First-principles data

CCSD(T)//ωB97X-D3(BJ) run on V⁺ + OH + 2e⁻ product channel in the electron ionization of gas-phase V(OH) (remark: not checked against measurements) finished: thermochemical threshold energy at 0 K = 11.22 eV
DD-PBE0 on HSE06 geometries run on beta-Si3N4 (P63/m), C_Si, charge +1, spin 1/2, about Cs symmetry finished: net spin on all the C atoms = 0.00 electrons, net spin on all the N atoms = 0.98 electrons, net spin on all the Si atoms = 0.02 electrons
HSE06//r²SCAN+rVV10 run on aminated monoclinic HfO2(001), with 3.8 bridging NH2 and 3.8 bridging OH per nm², after adsorbing 7.6 HCl per nm², 1.05 nm² cell (remark: a rebuilt layer, which a real surface needn't reach; the starting surface has a lower form) finished: highest occupied level of the slab's upper half (relative to vacuum) = -7.22 eV, lowest unoccupied level of the slab's upper half (relative to vacuum) = -1.87 eV
r²SCAN run on amorphous 3:1:1 indium-gallium-zinc oxide, O atom (bonded to 3 In; 2.66 Å from the defect) at an O vacancy holding one H (charge -1; as H on metal; the missing O was bonded to 3 In; nearest metals In at 1.8 Å, In at 2.0 Å, In at 2.5 Å, Zn at 2.6 Å and In at 3.6 Å) (remark: not checked against measurements; a learned potential made the glass; metals trap two of the electrons, and in HSE06 such forms are almost never as stable as charge +1; without the cell's charged background, about 0.2 eV higher per unit of positive charge; with the core hole its sign may differ) finished: initial-state O 1s binding-energy shift (relative to its element's mean in the defect-free film) = -0.31 eV, initial-state O 1s binding-energy shift (relative to the same atom without the defect) = -0.03 eV
B3LYP-D4/C-PCM with no outer waters run on aqueous [In(NH3)4(H2O)2]³⁺, octahedral, singlet finished: shortest bond length from In to ammonia = 2.242 Å, longest bond length from In to ammonia = 2.249 Å, bond length from In to water = 2.305 Å
r²SCAN ΔSCF on r²SCAN+rVV10 geometries run on Ir(111)-(2×2)-O (θ = 1/4, fcc sites), surface O atom (bonded to H, and to P of the adsorbate; 1.8 Å above the adsorbate-free surface's top heavy atom) beside reacted PH3 (split into HP (on Ir and O), OH (with O from the slab, with no bond to the surface) and H (on Ir)), coverage 0.98 per nm² (remark: its lab check passed, but had no case like this; other products may be lower) finished: core-level O 1s binding energy (from the Fermi level, calibrated to one measured line) = 531.96 eV
r²SCAN run on diamond cubic Si, Au_i (remark: the spin is unsure; a lower state may be missing) finished: unpaired electrons (charge +1) = 0.0, unpaired electrons (charge 0) = 1, local moment on the Au atom (charge 0, in its PAW sphere) = 0.10 μB
ωB97M-V/SMD//B3LYP-D4 run on first transition state in the aqueous cleavage of the Si-O bond of SiH2(OSiH3)-OSiH3 (a cluster model of hydrogen silsesquioxane) by H3PO4, 3 further explicit waters, etchant at 1 mol/L, associative path; at this point: Si-O forms finished: Si-O Wiberg bond order (bond to the leaving group) = 0.67, intrinsic atomic orbital charge on the central Si = 1.34 e, intrinsic atomic orbital charge on the leaving O = -1.00 e, Si-O Wiberg bond order (forming bond) = 0.25
HSE06-D3//r²SCAN+rVV10 run on Ta(NMe2)5 adsorbed on α-quartz SiO2(0001) with 9.7 geminal silanols per nm², coverage 0.70 per nm², intact (remark: the same calculation in r2SCAN+rVV10 missed its lab check) finished: adsorption energy (negative if bound) = -0.76 eV
HSE06-D3(BJ)//r²SCAN+rVV10 run on native oxide of tungsten, modeled as amorphous WO3 with 4.1 OH per nm², reaction Ru(cymene)(chd) → C16H21Ru* + H* (by C-H scission; Ru(cymene)(chd) = (1,3-cyclohexadiene)(p-cymene)ruthenium), 1.46 nm² cell (remark: r2SCAN+rVV10 missed its lab check on barriers; a lower path may exist; an electron probably moves on adsorption; its electronic state is in doubt; one patch of a glass that a learned potential made; the adsorbed molecule is an ion) finished: activation barrier (from the adsorbed state) = 1.50 eV
PBE0-D3(BJ)//ωB97X-D3(BJ) run on F⁻ + AsOF2⁺ ion-pair channel of gas-phase AsOF3 under electron impact (remark: not checked against measurements) finished: thermochemical threshold energy at 0 K = 11.98 eV
transition-state theory on r²SCAN+rVV10 (no better than guessing on published processes) run on bare Mo(110) versus amorphous SiO2 with 4.1 OH per nm², initial uptake of MoCl5 after the inhibitor methanesulfonic acid (100 Pa; a layer with a one-molecule gap in each cell wherever it stays), precursor at 10 Pa (remark: this method missed its lab check on sticking probabilities; first steps on ideal surfaces, not a film's selectivity; one patch of a glass that a learned potential made; the limits are for a further step that takes 1 s or no time; the slab has a lower form; this approach missed its lab check on selectivity; uptake on Mo(110) is rough) finished: lower limit of log10 of the uptake rate on Mo(110) over that on SiO2 (250 °C) = 9.6, upper limit of log10 of the uptake rate on Mo(110) over that on SiO2 (250 °C) = 13.6
r²SCAN run on oxygen vacancy near the a-Al2O3/a-InGa3Zn2O8 interface, 0.7 Å into the amorphous Al2O3 from interface 1, at a site bonded to 3 Al, Fermi level at the VBM of amorphous InGa3Zn2O8, against O2 molecules (remark: one site in one model; not checked against measurements) finished: formation energy (charge +1) = 4.17 eV, formation energy (charge 0) = 6.72 eV
r²SCAN-D4//ωB97X-D3(BJ) run on electron-induced heterolytic cleavage of gas-phase Ba(OH) into the Ba cation and the OH anion (remark: not checked against measurements) finished: thermochemical threshold energy at 0 K = 8.10 eV
r²SCAN+rVV10 run on bare Co(0001), reaction MoF6 → MoF5* + F* (dissociative adsorption), 0.84 nm² cell (remark: this method missed its lab check on barriers; a higher saddle may lie on the way; the saddle covers only a later part of the step) finished: activation barrier (from the start of the path) = 0.03 eV, transition-state energy (relative to the separated reactants) = -1.83 eV, reverse barrier = 0.21 eV, overall barrier (largest rise from any state to a later one) = 0.03 eV
transition-state theory on rev-vdW-DF2//r²SCAN+rVV10 run on amorphous Ta2O5 with 4.7 OH per nm², reaction O-H* + Hf(MeCp)2Me2 → O-Hf(MeCp)2Me* + CH4 (Hf(MeCp)2Me2 = dimethylbis(methylcyclopentadienyl)hafnium), 1.27 nm² cell, gas at 10 Pa (remark: this method missed its lab check on sticking probabilities; one patch of a glass that a learned potential made; the saddle covers only part of the step; the slab has a lower form) finished: Arrhenius activation energy of the reaction from the adsorbed state (250 °C) = 0.24 eV, log10 of the rate constant of the reaction from the adsorbed state in s⁻¹ (250 °C) = 9.8, log10 of the reverse rate constant in s⁻¹ (250 °C) = -9.5, log10 of the reaction probability per collision (250 °C) = 0.0
ωB97M-V//ωB97X-D3(BJ) run on gaseous As(NMe2), name: (dimethylamido)arsenic (remark: the singlet is spin-contaminated, so the true gap may differ much; a ground state's spin is unsure) finished: electronic energy of the singlet relative to the triplet = -0.01 eV
r²SCAN+rVV10 run on zinc-blende-type GaN alloyed with Zn and Zr at cation fractions of 4.17% and 4.17%, respectively, stress-free, one quasi-random Ga44Zn2Zr2N48 cell finished: effective coordination number of Ga = 4.0, mean bond length of Ga = 1.947 Å, effective coordination number of Zr = 4.0, mean bond length of Zr = 2.054 Å, effective coordination number of Zn = 4.0, mean bond length of Zn = 2.018 Å
RPBE//rev-vdW-DF2 run on decomposition of surface-bound SiN(CH3)2 to surface-bound N(CH3)2 and silicon adatom on Mo(321) (remark: not checked against measurements) finished: reaction energy (each species adsorbed separately) = -0.87 eV
r²SCAN-D4//PBE0-D3(BJ) run on gas-phase reaction Si(OH)3 → Si(OH)2 + OH (remark: not checked against measurements) finished: bond dissociation enthalpy at 298 K = 351.0 kJ/mol
binary-encounter-Bethe (BEB) theory on Hartree-Fock orbitals with an ωB97M-V threshold run on gaseous GeCl2Br, name: bromodichlorogermyl radical (remark: not checked against measurements) finished: total electron-impact ionization cross section at 70 eV = 12.8 Å², total electron-impact ionization cross section at 100 eV = 12.1 Å², total electron-impact ionization cross section at 200 eV = 9.17 Å², total electron-impact ionization cross section at 500 eV = 5.18 Å², total electron-impact ionization cross section at 1000 eV = 3.09 Å²
HISS run on single Cl-for-O substitution in an amorphous oxide with cation composition In:Ga:Zn = 4:1:1, at an O site originally bonded to In at 2.11 Å, In at 2.11 Å, In at 2.11 Å, Fermi level at the conduction band minimum, against ½Cl2 and ½O2 (remark: a learned potential made the glass; not checked against measurements; one site in one model; may include the glass's own relaxation) finished: formation energy (charge +1) = 2.43 eV, formation energy (charge -1) = 3.17 eV
TASK on r²SCAN+rVV10 geometries run on a shorted capacitor of wurtzite Al0.67Sc0.33N (0001) between Ti-ended TiN(111) electrodes, 8 cation planes thick, ordered alloy with zigzag chains of the rarer cation, rock-salt TiN strained to fit the film, abrupt single-domain model, with 2/3 N added for each outermost cation at its top interface (remark: not checked against measurements; the electrode is strained by up to 5.6%; an electrode reconstructed; such voltages were far off in lab checks, mostly with the wrong sign) finished: built-in voltage (top electron barrier minus bottom, at zero displacement field) = 0.69 V
r²SCAN with semicore states run on low-density a-InGaZnO4 (ρ = 5.24 g/cm³), In atom (bonded to 6 O at 2.08 to 2.63 Å), defect-free, quenched sample 7 (remark: such values missed their lab check, which had only other elements; a learned potential made the glass) finished: quadrupole coupling C_Q of ¹¹⁵In = 223 MHz